{"compound": "ScIrTe4", "space_group": "P2/m", "method": "r²SCAN+D4", "cell volume per atom [Å3/atom]": 27.3}
{"compound": "K2SbAsF10", "space_group": "P1", "method": "r²SCAN+rVV10", "bulk modulus K [GPa]": 20}
{"compound": "tau-MnAl", "space_group": "P4/mmm", "system": "(100) surface", "method": "r2SCAN meta-GGA", "surface energy γ [J/m²]": 1.91}
{"compound": "MgAuScO3", "space_group": "R-3m", "method": "r2SCAN meta-GGA", "density ρ [g cm⁻³]": 6.64, "energy relative to competing phases [meV per atom]": 37, "crystal binding energy relative to isolated atoms [eV atom⁻¹]": 5.52}
{"compound": "Sc3Mg2Pt3", "space_group": "P63/mcm", "method": "r2SCAN meta-GGA", "modulus of rigidity (G) [GPa]": 33, "Young's modulus [GPa]": 89}
{"compound": "KGaTe2", "space_group": "Fdd2", "method": "r²SCAN+rVV10", "net magnetization [Bohr magnetons per atom]": 0.00}
{"compound": "MgPdTeO6", "space_group": "P312", "method": "r2SCAN meta-GGA", "density ρ [g cm⁻³]": 5.82, "energy relative to competing phases [meV per atom]": -12, "crystal binding energy relative to isolated atoms [eV atom⁻¹]": 4.14}
{"compound": "tantalum(III) nitride", "space_group": "Pm-3m", "method": "r2SCAN meta-GGA", "density ρ [g cm⁻³]": 12.83, "crystal binding energy relative to isolated atoms [eV atom⁻¹]": 7.21, "DOS at E_F [per eV per atom]": 0.767, "experiment": "TaN (hexagonal, P-62m): density 14.1 g/cm³ (directly measured, not X-ray density), cohesive energy 7.8 eV per atom (atomization enthalpy at 298 K, thermochemical cycle)"}
{"compound": "SrCa2(O2)3", "space_group": "C2/c", "method": "r2SCAN meta-GGA", "modulus of rigidity (G) [GPa]": 41, "Young's modulus [GPa]": 108}
{"compound": "Nb2GeN", "space_group": "Cmcm", "method": "r2SCAN meta-GGA", "density ρ [g cm⁻³]": 8.25, "energy relative to competing phases [meV per atom]": 223, "crystal binding energy relative to isolated atoms [eV atom⁻¹]": 6.05, "DOS at E_F [per eV per atom]": 0.45}
{"compound": "BeSiAsP (20-1) surface", "space_group": "Cc", "method": "r2SCAN meta-GGA", "surface energy γ [J/m²]": 1.10}
{"compound": "Hg5Zr11N7", "space_group": "R3m", "system": "(0001) surface", "method": "r2SCAN meta-GGA", "remark": "on the second side of (0001), nearest to Hg", "dissociative adsorption barrier of gas-phase H2O (r2SCAN) [eV]": 1.06, "ΔE‡_diss(H2O*, r²SCAN) [eV]": 1.33, "transition-state (TS) energy for H2O splitting at the r2SCAN level [eV]": 1.06}